Relaxed structures from a DFT study of these cases:
- an O vacancy with added 2 F near the interface of amorphous ZrO2 on amorphous Al2O3
- an O vacancy near the interface of amorphous ZrO2 on amorphous Al2O3

They can include metastable forms and reference structures, such as a clean host or a free molecule. Learned potentials proposed many of the starting structures, and made any amorphous part.

A periodic cell (Al52F2O157Zr40, charge +1, net moment 1 μB), relaxed in HSE06:
251
Lattice="11 0 0 0 11 0 0 0 23.5601" pbc="T T T"
O 0.699 4.518 0.149
Zr -0.001 6.545 0.222
Zr 4.607 2.264 0.445
Zr 1.076 9.472 0.37
O 2.28 0.144 0.535
O 9.587 3.087 0.541
O 3.833 5.377 0.505
O 6.973 7.174 0.553
Zr 8.085 1.804 0.804
Zr 7.933 8.848 1.021
Zr 4.402 10.005 1.034
O 9.9 8.184 1.052
O 4.304 7.741 1.442
O 8.47 10.918 1.374
O 1.363 7.62 1.475
O 7.416 4.947 1.614
O 0.839 1.938 1.656
O 6.214 9.762 1.749
Zr 5.378 5.766 1.93
O 4.292 1.054 1.993
O 4.983 3.649 2.034
O 10.181 5.765 2.12
Zr 10.969 3.786 2.175
O 0.593 9.926 2.309
O 6.925 1.627 2.591
O 3.186 9.822 2.649
Zr 2.018 0.587 2.75
Zr 10.655 8.103 2.999
O 1.602 4.304 3.061
O 8.438 8.953 3.091
Zr 2.948 7.883 3.257
Zr 7.386 10.76 3.328
Zr 8.311 5.339 3.406
O 3.915 6.113 3.38
O 6.656 6.684 3.387
Zr 5.147 2.369 3.611
O 9.474 3.564 3.587
O 1.23 7.051 4.004
O 3.283 1.542 4.128
O 6.953 3.937 4.223
O 8.958 0.664 4.26
O 9.419 6.979 4.347
O 0.94 0.743 4.445
O 6.111 9.649 4.503
Zr 2.658 4.936 4.582
O 4.404 3.899 4.717
Zr 7.498 7.96 4.87
O 10.96 8.989 4.891
Zr 8.329 2.486 5.021
O 3.499 8.426 5.104
O 6.39 1.552 5.218
Zr 10.386 10.808 5.514
O 1.787 3.373 5.633
O 7.581 5.989 5.679
O 8.588 9.513 5.722
Zr 2.307 1.393 5.95
Zr 5.87 4.763 5.97
Zr 0.011 7.138 5.959
O 1.682 5.885 6.173
Zr 4.799 9.465 6.152
O 10.042 1.931 6.25
O 10.283 5.192 6.273
O 4.115 0.43 6.394
O 4.233 5.945 6.466
O 6.507 8.337 6.646
O 7.783 3.486 6.691
O 1.272 10.85 6.739
O 4.93 3.321 7.206
Zr 0.793 4.127 7.225
Zr 5.784 1.456 7.375
O 1.151 8.082 7.397
Zr 8.57 5.265 7.489
O 7.805 0.805 7.562
Zr 2.936 6.884 7.65
Zr 7.833 9.699 7.575
O 9.937 10.473 7.596
O 9.445 7.271 7.682
O 1.67 2.317 7.908
O 6.499 5.347 7.93
O 5.849 10.382 7.944
O 3.803 8.728 7.965
Zr 9.573 1.612 8.212
O 10.084 3.719 8.403
Zr 0.762 9.861 8.405
O 1.61 5.457 8.561
Zr 5.218 4.306 9.021
O 4.165 1.07 9.094
O 6.273 2.468 9.136
O 0.047 0.754 9.491
O 8.627 5.536 9.527
O 4.12 6.087 9.454
O 8.4 9.227 9.472
Zr 4.366 10.041 9.515
O 3.327 3.636 9.749
O 2.236 10.455 9.719
Zr 2.236 1.782 9.813
Zr 9.5 7.392 9.846
O 0.094 8.707 10.019
O 8.969 2.16 10.081
O 5.762 8.473 10.236
O 2.32 7.374 10.404
Zr 2.223 5.25 10.465
O 0.93 3.649 10.632
Zr 9.597 4.034 10.593
Zr 5.456 1.844 10.847
O 5.862 10.916 10.779
O 5.674 4.032 11.037
O 10.659 6.011 11.047
Zr 4.362 7.333 11.109
Zr 7.34 9.572 11.182
Zr 10.221 0.831 11.418
O 3.634 9.194 11.424
O 3.604 1.661 11.472
O 8.397 7.7 11.51
Zr 1.541 8.995 11.533
O 1.262 1.376 11.763
O 8.306 0.277 11.908
O 10.177 2.717 12.208
O 8.283 4.431 12.152
O 3.288 5.906 12.264
O 10.962 10.085 12.304
Al 0.868 3.147 12.367
F 6.089 6.667 12.367
Al 6.614 4.022 12.473
O 6.582 2.196 12.727
Al 10.782 6.247 12.803
Al 2.711 1.201 12.938
O 1.079 7.482 12.997
Al 7.657 7.28 13.116
O 7.161 9.051 13.137
O 0.73 4.794 13.188
Al 8.177 1.35 13.446
O 2.124 10.452 13.469
O 2.093 2.812 13.596
O 9.18 6.29 13.682
Al 2.567 6.672 13.72
O 4.26 0.648 13.758
F 4.682 3.377 13.782
O 9.871 0.761 13.851
O 6.725 4.619 14.129
O 3.578 8.123 14.057
Al 0.33 10.658 14.085
Al 5.571 1.689 14.247
Al 8.506 4.588 14.215
O 8.697 2.828 14.425
Al 3.673 10.023 14.413
O 6.989 0.536 14.539
Al 6.927 9.783 14.724
Al 1.547 4.061 14.84
O 4.544 5.811 14.785
O 6.878 7.261 14.843
Al 10.251 2.105 15.107
Al 5.032 7.59 15.054
O 0.862 1.134 15.174
O 2.053 5.808 15.217
O 5.273 9.424 15.182
Al 5.424 4.304 15.302
O 10.804 9.623 15.413
O 10.855 3.838 15.494
O 5.421 2.546 15.819
O 8.2 9.232 15.827
O 8.484 5.164 16.013
O 3.23 10.84 15.982
Al 8.214 7.365 16.076
Al 2.228 1.334 16.235
O 2.438 3.176 16.171
O 9.97 7.096 16.397
O 9.633 1.232 16.515
Al 10.247 5.187 16.643
Al 9.305 10.435 16.579
O 4.34 7.216 16.664
Al 0.049 8.463 16.712
Al 2.289 6.246 16.971
O 5.839 4.798 17.06
O 1.64 7.919 17.35
Al 4.211 10.41 17.403
Al 7.61 4.697 17.532
O 0.734 5.526 17.53
Al 5.6 2.308 17.559
O 7.332 7.112 17.615
O 7.308 2.863 17.741
O 8 0.023 17.817
Al 8.586 1.672 17.82
O 10.34 9.704 17.837
O 5.369 0.635 17.942
O 2.521 1.513 17.949
Al 5.589 7.549 17.894
Al 2.553 3.364 17.971
O 5.416 9.261 18.037
O 3.185 5.154 18.055
O 9.624 4.396 18.172
O 2.832 10.083 18.472
O 4.377 3.132 18.637
Al 4.88 4.939 18.628
Al 6.679 10.36 18.777
Al 2.041 8.632 18.932
O 1.161 3.537 19.113
Al 0.157 5.026 19.212
O 7.609 5.157 19.269
O 5.272 6.569 19.287
O 9.227 2.031 19.391
Al 7.948 7.023 19.429
Al 2.578 0.534 19.526
Al 10.63 10.376 19.457
O 7.475 8.909 19.567
O 9.661 6.959 19.686
O 0.77 0.66 19.755
Al 8.793 3.839 19.781
O 0.619 8.99 19.899
O 1.056 6.244 20.221
O 2.992 7.919 20.2
O 6.66 0.409 20.328
Al 0.873 2.345 20.401
O 5.266 4.447 20.448
O 2.642 2.029 20.52
Al 3.886 3.232 20.622
O 9.378 10.729 20.608
Al 8.231 1.253 20.717
Al 10.932 7.559 20.662
O 10.253 4.204 20.755
O 3.68 10.664 20.779
O 7.752 3.009 20.978
Al 5.73 6.088 21.12
Al 2.631 6.321 21.05
O 7.205 7.055 21.124
Al 7.164 8.8 21.294
O 2.904 4.553 21.38
Al 3.904 8.917 21.381
Al 5.22 0.31 21.466
O 4.989 2.245 21.617
O 5.58 9.399 21.706
Al 6.332 3.458 21.816
O 4.335 6.948 21.895
O 0.389 2.4 22.132
O 0.047 8.052 22.368
Al 9.439 10.613 22.364
O 8.438 1.045 22.495
O 6.43 5.074 22.508
Al 10.315 3.853 22.582
O 8.277 9.297 22.585
O 1.983 6.402 22.77
O 9.38 5.492 22.962
O 3.1 8.896 23.066
O 10.991 10.918 23.082
O 5.053 0.374 23.245
Al 2.472 4.559 23.16
Al 1.246 1.545 23.491
O 6.542 2.719 23.493
O 2.736 2.788 23.463
Al 7.714 5.67 23.545
Al 3.492 7.093 23.531

A periodic cell (Al52F2O157Zr40, charge +1, net moment 1 μB), relaxed in HSE06:
251
Lattice="11 0 0 0 11 0 0 0 23.5601" pbc="T T T"
O 0.693 4.519 0.158
Zr 10.994 6.546 0.236
Zr 1.066 9.477 0.382
O 2.27 0.146 0.535
Zr 4.597 2.263 0.46
O 9.578 3.077 0.548
O 3.837 5.375 0.51
O 6.963 7.177 0.553
Zr 8.073 1.792 0.808
Zr 7.925 8.853 1.026
Zr 4.396 10.008 1.045
O 9.887 8.179 1.058
O 8.471 10.913 1.367
O 1.348 7.624 1.486
O 4.3 7.74 1.455
O 7.407 4.949 1.616
O 0.834 1.94 1.659
O 6.208 9.77 1.756
Zr 5.373 5.763 1.945
O 4.279 1.047 1.997
O 4.974 3.644 2.045
O 10.174 5.761 2.124
Zr 10.964 3.783 2.187
O 0.577 9.933 2.31
O 6.91 1.613 2.579
O 3.169 9.818 2.651
Zr 2.016 0.592 2.755
Zr 10.645 8.103 3.005
O 1.599 4.303 3.066
O 8.427 8.951 3.093
Zr 2.944 7.881 3.273
Zr 8.304 5.334 3.414
O 3.91 6.109 3.392
O 6.65 6.68 3.394
Zr 7.378 10.757 3.355
Zr 5.153 2.363 3.624
O 9.471 3.567 3.595
O 1.222 7.049 4.012
O 3.289 1.539 4.134
O 8.973 0.673 4.23
O 6.946 3.925 4.224
O 9.412 6.975 4.35
O 0.942 0.752 4.441
O 6.096 9.629 4.504
Zr 2.659 4.926 4.592
O 4.406 3.894 4.729
Zr 7.495 7.954 4.876
O 10.949 8.984 4.894
Zr 8.328 2.477 5.022
O 3.495 8.422 5.114
O 6.409 1.517 5.2
Zr 10.385 10.812 5.502
O 1.786 3.366 5.635
O 7.576 5.977 5.682
O 8.565 9.543 5.701
Zr 2.317 1.388 5.956
Zr 5.872 4.753 5.986
Zr 0.02 7.133 5.963
O 10.032 1.915 6.243
O 1.693 5.879 6.181
Zr 4.801 9.457 6.167
O 10.288 5.193 6.285
O 4.123 0.419 6.402
O 4.239 5.931 6.499
O 7.778 3.478 6.691
O 6.515 8.328 6.652
O 1.277 10.841 6.717
O 4.929 3.296 7.21
Zr 0.8 4.124 7.232
Zr 5.789 1.443 7.416
O 1.151 8.075 7.402
Zr 8.568 5.252 7.499
O 7.808 0.797 7.583
Zr 7.842 9.691 7.575
O 9.946 10.464 7.579
Zr 2.94 6.878 7.68
O 9.421 7.28 7.666
O 1.673 2.301 7.903
O 6.5 5.324 7.949
O 3.812 8.718 7.98
O 5.858 10.365 7.957
Zr 9.585 1.595 8.211
O 10.093 3.698 8.388
Zr 0.779 9.871 8.396
O 1.584 5.465 8.573
Zr 5.184 4.291 9.023
O 4.195 1.071 9.087
O 6.288 2.47 9.164
O 0.046 0.734 9.491
O 8.664 5.518 9.534
O 4.098 6.063 9.477
O 8.414 9.241 9.473
Zr 4.375 10.049 9.531
O 3.291 3.641 9.748
O 2.253 10.485 9.681
Zr 2.269 1.783 9.807
Zr 9.533 7.391 9.823
O 0.107 8.719 10.008
O 8.999 2.156 10.08
O 5.777 8.459 10.288
O 2.316 7.391 10.394
Zr 2.197 5.274 10.481
O 0.923 3.638 10.622
Zr 9.656 4.01 10.583
O 5.867 10.893 10.801
Zr 5.524 1.838 10.908
O 5.619 4.011 11.034
O 10.721 5.99 11.009
Zr 4.332 7.364 11.15
Zr 7.368 9.565 11.189
Zr 10.224 0.834 11.418
O 3.583 9.232 11.419
O 3.658 1.657 11.478
O 8.491 7.714 11.487
Zr 1.516 8.996 11.539
O 1.304 1.379 11.75
O 8.262 0.365 11.891
O 10.233 2.679 12.236
O 8.375 4.291 12.171
F 6.614 6.14 12.152
O 3.227 5.966 12.32
O 10.943 10.098 12.299
Al 0.919 3.13 12.358
Al 6.652 4.277 12.371
O 6.446 2.277 12.826
Al 10.779 6.209 12.77
Al 2.739 1.201 12.932
O 1.007 7.491 12.975
F 5.196 7.744 13.015
Al 7.747 7.255 13.095
O 7.409 9.064 13.149
O 0.737 4.768 13.17
Al 8.173 1.363 13.445
O 2.107 10.495 13.458
O 2.203 2.856 13.571
O 9.202 6.218 13.654
O 4.243 0.687 13.821
Al 2.471 6.732 13.789
O 9.846 0.738 13.866
O 6.681 4.553 14.116
Al 0.322 10.669 14.075
Al 8.496 4.534 14.199
Al 5.641 1.58 14.31
O 3.245 8.203 14.384
O 8.674 2.793 14.458
Al 3.597 10.015 14.458
O 7.033 0.501 14.573
Al 6.968 9.721 14.714
Al 1.531 4.058 14.824
O 6.944 7.25 14.807
Al 4.993 7.62 14.844
O 4.5 5.834 14.851
O 0.863 1.172 15.132
Al 10.238 2.093 15.104
O 5.273 9.437 15.054
O 1.943 5.8 15.238
Al 5.544 4.543 15.429
O 10.812 9.645 15.422
O 10.831 3.831 15.474
O 5.296 2.735 15.647
O 8.205 9.217 15.876
O 8.461 5.153 15.992
O 3.195 10.861 16.005
Al 8.236 7.351 16.059
Al 2.197 1.353 16.238
O 2.383 3.188 16.186
O 9.995 7.083 16.356
O 9.659 1.228 16.534
Al 10.226 5.171 16.614
O 4.511 7.238 16.574
Al 9.318 10.433 16.583
Al 0.056 8.462 16.697
Al 2.176 6.213 16.974
O 5.891 4.849 17.146
Al 5.546 2.382 17.444
O 1.638 7.905 17.366
Al 4.196 10.44 17.401
O 7.275 2.858 17.631
Al 7.675 4.698 17.579
O 0.665 5.515 17.567
O 7.41 7.09 17.632
O 8.008 0.023 17.815
O 5.366 0.694 17.801
Al 8.558 1.681 17.794
O 10.346 9.69 17.842
Al 5.683 7.568 17.867
O 2.49 1.524 17.957
Al 2.525 3.379 17.977
O 3.168 5.2 18.035
O 5.423 9.286 18
O 9.555 4.386 18.151
O 2.833 10.086 18.484
O 4.355 3.169 18.587
Al 4.854 4.982 18.647
Al 6.693 10.359 18.756
Al 2.04 8.633 18.941
O 1.134 3.562 19.125
Al 0.108 5.055 19.248
O 7.603 5.143 19.326
O 5.293 6.612 19.273
O 9.169 2.041 19.376
Al 7.971 7.005 19.45
Al 2.557 0.542 19.53
Al 10.621 10.379 19.458
O 7.471 8.9 19.556
O 9.691 6.906 19.692
O 0.751 0.673 19.765
Al 8.772 3.825 19.816
O 0.613 8.995 19.907
O 1.06 6.244 20.242
O 2.983 7.924 20.215
O 6.626 0.412 20.292
Al 0.866 2.362 20.409
O 5.23 4.472 20.436
O 2.635 2.045 20.508
Al 3.872 3.247 20.632
O 9.36 10.732 20.602
Al 8.201 1.244 20.709
Al 10.942 7.561 20.677
O 10.237 4.197 20.763
O 3.66 10.675 20.786
O 7.73 2.995 20.997
Al 5.737 6.1 21.113
Al 2.631 6.326 21.072
O 7.218 7.063 21.134
Al 7.159 8.806 21.29
O 2.889 4.555 21.395
Al 3.894 8.926 21.389
Al 5.204 0.316 21.463
O 4.981 2.254 21.61
O 5.574 9.408 21.689
Al 6.32 3.457 21.835
O 4.337 6.949 21.898
O 0.384 2.406 22.137
O 0.042 8.053 22.377
Al 9.427 10.617 22.364
O 8.406 1.034 22.488
O 6.43 5.079 22.495
Al 10.307 3.853 22.601
O 8.271 9.295 22.581
O 1.984 6.408 22.79
O 9.374 5.489 22.968
O 3.104 8.897 23.075
O 10.981 10.92 23.078
O 5.042 0.376 23.242
Al 2.467 4.562 23.176
Al 1.236 1.545 23.496
O 6.527 2.722 23.502
O 2.729 2.789 23.468
Al 7.706 5.674 23.549
Al 3.5 7.095 23.54

A periodic cell (Al52F2O157Zr40), relaxed in HSE06:
251
Lattice="11 0 0 0 11 0 0 0 23.5601" pbc="T T T"
Al 3.281 7.129 0.064
O 0.695 4.508 0.154
Zr 0.013 6.548 0.173
Zr 4.611 2.276 0.43
Zr 1.083 9.458 0.375
O 9.597 3.091 0.531
O 3.732 5.41 0.538
O 7.079 7.22 0.547
O 2.281 0.146 0.574
Zr 8.102 1.814 0.808
Zr 8.022 8.879 1.032
Zr 4.447 9.989 1.011
O 10.062 8.261 1.061
O 1.628 7.553 1.276
O 4.353 7.764 1.41
O 8.527 10.942 1.407
O 7.421 4.966 1.615
O 0.844 1.94 1.681
O 6.278 9.779 1.715
Zr 5.343 5.789 1.887
O 4.328 1.087 1.991
O 4.988 3.677 2.009
O 10.227 5.842 2.118
Zr 10.985 3.805 2.168
O 0.745 9.797 2.376
O 6.954 1.641 2.606
O 3.313 9.862 2.669
Zr 2.062 0.575 2.759
O 1.592 4.306 3.087
Zr 10.659 8.028 3.055
O 8.472 8.939 3.1
Zr 2.975 7.92 3.218
Zr 7.392 10.768 3.328
Zr 8.271 5.333 3.419
O 3.924 6.136 3.362
O 6.641 6.687 3.383
Zr 5.151 2.394 3.597
O 9.465 3.573 3.568
O 1.278 7.041 3.9
O 3.291 1.55 4.131
O 6.94 3.931 4.227
O 8.964 0.644 4.281
O 0.951 0.714 4.447
O 9.406 6.953 4.379
O 6.121 9.641 4.492
Zr 2.646 4.997 4.592
O 4.389 3.924 4.69
Zr 7.48 7.958 4.873
O 10.955 8.939 4.94
Zr 8.332 2.475 5.016
O 3.494 8.438 5.091
O 6.39 1.541 5.204
Zr 10.397 10.785 5.535
O 1.812 3.396 5.642
O 7.555 5.982 5.682
O 8.591 9.485 5.744
Zr 2.296 1.395 5.952
Zr 5.833 4.775 5.963
Zr 10.918 7.146 6.073
Zr 4.784 9.464 6.148
O 1.619 5.924 6.17
O 10.041 1.923 6.253
O 10.241 5.162 6.278
O 4.097 0.427 6.391
O 4.177 5.939 6.437
O 6.492 8.333 6.645
O 7.773 3.466 6.69
O 1.25 10.851 6.753
O 4.92 3.318 7.188
Zr 0.77 4.117 7.218
Zr 5.778 1.456 7.372
O 1.135 8.093 7.445
Zr 8.544 5.228 7.504
O 7.799 0.797 7.561
Zr 7.819 9.697 7.589
O 9.924 10.463 7.613
Zr 2.898 6.892 7.666
O 9.467 7.249 7.682
O 1.644 2.308 7.902
O 6.476 5.347 7.92
O 5.839 10.383 7.934
O 3.802 8.725 7.953
Zr 9.563 1.606 8.224
O 10.058 3.706 8.41
Zr 0.756 9.872 8.449
O 1.584 5.436 8.547
Zr 5.2 4.294 9.017
O 4.188 1.088 9.077
O 6.283 2.47 9.119
O 4.114 6.077 9.417
O 0.03 0.744 9.503
O 8.619 5.542 9.534
O 8.369 9.191 9.482
Zr 4.355 10.051 9.507
O 3.316 3.631 9.733
O 2.259 10.515 9.661
Zr 2.229 1.775 9.809
Zr 9.488 7.384 9.904
O 8.951 2.14 10.091
O 0.078 8.705 10.059
O 5.75 8.475 10.221
O 2.312 7.366 10.332
Zr 2.208 5.242 10.461
O 0.923 3.636 10.64
Zr 9.571 4.018 10.623
Zr 5.462 1.843 10.836
O 5.857 10.912 10.77
O 5.678 4.024 11.012
O 10.643 6.007 11.084
Zr 4.353 7.322 11.07
Zr 7.312 9.556 11.213
Zr 10.214 0.802 11.434
O 3.597 9.175 11.395
O 3.605 1.643 11.454
O 8.402 7.724 11.571
Zr 1.52 8.902 11.627
O 1.26 1.358 11.759
O 8.299 0.236 11.922
O 8.256 4.407 12.128
O 10.171 2.686 12.21
O 3.285 5.881 12.184
F 6.109 6.64 12.317
O 10.958 10.066 12.329
Al 0.866 3.118 12.373
Al 6.575 4.023 12.487
O 6.603 2.178 12.703
Al 2.715 1.183 12.928
Al 10.813 6.224 12.851
O 1.148 7.424 13
O 0.7 4.736 13.202
Al 7.61 7.264 13.161
O 7.045 9.039 13.17
Al 8.158 1.336 13.455
O 2.111 10.45 13.475
O 2.096 2.787 13.604
F 4.723 3.389 13.598
O 4.272 0.627 13.734
O 9.174 6.268 13.695
Al 2.848 6.531 13.816
O 9.853 0.75 13.855
O 6.736 4.635 14.131
O 3.613 8.169 14.067
Al 0.32 10.66 14.105
Al 5.549 1.725 14.216
Al 8.499 4.581 14.25
O 8.682 2.818 14.421
Al 3.655 10.02 14.427
O 6.95 0.543 14.553
O 4.432 5.862 14.642
Al 6.856 9.786 14.771
Al 1.506 4.061 14.851
O 6.839 7.26 14.895
Al 10.227 2.105 15.113
O 0.831 1.137 15.189
Al 5.319 4.448 15.2
O 1.986 5.802 15.228
Al 4.961 7.516 15.158
O 5.226 9.455 15.373
O 10.779 9.616 15.417
O 10.817 3.833 15.508
O 5.318 2.653 15.736
O 8.174 9.247 15.83
O 8.478 5.159 16.041
O 3.192 10.867 15.957
Al 8.175 7.395 16.123
Al 2.21 1.345 16.238
O 2.404 3.184 16.17
O 9.931 7.106 16.434
O 9.598 1.232 16.511
Al 9.291 10.437 16.583
Al 10.244 5.195 16.672
Al 0.031 8.46 16.719
O 4.247 7.322 16.799
O 5.795 4.867 17.022
Al 2.322 6.272 16.966
O 1.61 7.926 17.345
Al 4.291 10.343 17.28
Al 5.551 2.324 17.46
Al 7.538 4.69 17.492
O 0.757 5.519 17.522
O 7.263 2.869 17.652
O 7.284 7.167 17.653
O 8.001 0.014 17.836
O 5.377 0.645 17.816
Al 8.534 1.678 17.802
O 10.332 9.715 17.837
O 2.522 1.54 17.944
Al 2.554 3.382 17.962
Al 5.534 7.585 17.968
O 3.184 5.155 18.07
O 9.68 4.394 18.203
O 5.438 9.288 18.165
O 2.889 10.085 18.405
O 4.399 3.144 18.628
Al 4.885 4.954 18.62
Al 6.707 10.361 18.821
Al 2.08 8.653 18.895
O 1.198 3.527 19.144
Al 0.193 5.004 19.2
O 7.611 5.154 19.219
O 5.256 6.563 19.34
O 9.161 2.064 19.367
Al 7.934 7.03 19.439
Al 10.655 10.388 19.446
Al 2.637 0.516 19.475
O 7.512 8.925 19.636
O 0.816 0.654 19.74
O 9.64 6.994 19.708
Al 8.814 3.872 19.774
O 0.652 9.004 19.874
O 1.071 6.254 20.168
O 3.013 7.923 20.17
O 6.658 0.446 20.327
Al 0.953 2.316 20.412
O 2.707 1.993 20.513
O 5.312 4.441 20.464
Al 3.932 3.22 20.594
Al 10.957 7.57 20.624
O 9.414 10.786 20.598
Al 8.231 1.29 20.724
O 10.266 4.23 20.764
O 3.716 10.634 20.754
O 7.801 3.063 21.035
Al 2.65 6.316 21.005
O 7.188 7.023 21.146
Al 5.681 6.097 21.169
O 2.937 4.536 21.346
Al 7.181 8.768 21.347
Al 3.923 8.884 21.387
Al 5.226 0.305 21.464
O 5.018 2.251 21.627
Al 6.345 3.482 21.832
O 5.6 9.391 21.755
O 4.282 6.96 21.934
O 0.414 2.397 22.124
O 0.05 8.065 22.336
Al 9.472 10.637 22.342
O 8.435 1.04 22.502
Al 10.32 3.848 22.565
O 6.372 5.091 22.583
O 8.335 9.304 22.589
O 1.918 6.349 22.667
O 9.385 5.497 22.963
O 3.071 8.928 23.049
Al 2.459 4.552 23.119
O 0.005 10.941 23.104
O 5.049 0.386 23.239
Al 1.242 1.539 23.51
O 6.557 2.722 23.506
O 2.733 2.785 23.454
Al 7.722 5.683 23.546
